DFT results

When a Hf2PSe(11-20) slab in R3m (5.4 Å film) is calculated with r²SCAN, the work function is 3.7 eV. We ran WC on an intermetallic Sc3Ga(3 1 1) slab in Pm-3m (7.8 Å film) and found that its work function is 2.8 eV. We ran HSE06 on the (10-11) face of molybdenum nitride Mo3N2 in R-3c (6.2 Å film) and found that its work function is 4.0 eV. When an intermetallic MoCo2Al(1 1 0) slab in Fm-3m (4.1 Å film) is calculated with PBEsol+SOC, the work function is 4.9 eV. We ran r2SCAN+D3(BJ)-ATM on the (110) surface of Zr3Te in P4/mmm (7.8 Å film) and found that its work function is 3.7 eV. When an intermetallic ZrPd2Au(1 0 0) slab in I4/mmm (4.0 Å film) is calculated with HSE06, the work function is 4.5 eV. We ran HSE06 on an intermetallic TaW2Mo(1 1 0) slab in P4mm (4.5 Å film) and found that its work function is 4.6 eV. When an intermetallic Pt4Cu(1 0 1) slab in I4/m (9.8 Å film) is calculated with LDA, the work function is 5.5 eV. When the (10-11) face of nickel selenide Ni2Se3 in R-3c (7.5 Å film) is calculated with LDA, the work function is 5.5 eV. We ran GGA-PBEsol on the (100) surface of TiPtSi2 in Pmn21 (10.0 Å film) and found that its work function is 4.4 eV. We ran HSE06 on an atomically thin sheet of niobium rhodium sulfide Nb2RhS6 and found that its work function is 6.3 eV. When an intermetallic Ta2NbGa2(1 0 0) slab in P4/mbm (13.7 Å film) is calculated with WC, the work function is 4.1 eV. We ran GGA-PBEsol on a film with its surfaces parallel to the (110) planes of intermetallic Ca5ZnIn4 (about 8 Å thick, with Cd for the outermost In) and found that its work function is 3.3 eV. When the (11-20) face of zirconium vanadium carbide Zr2VC in P63/mmc (4.8 Å film) is calculated with r²SCAN (remark: doubtful), the work function is 3.3 eV. When an intermetallic LaRhGa3(1 0 0) slab in I4mm (4.3 Å film) is calculated with HISS, the work function is 4.0 eV. When a (110) film of NbRuRhAl (about 8 Å thick) is calculated with r²SCAN, the work function is 4.5 eV.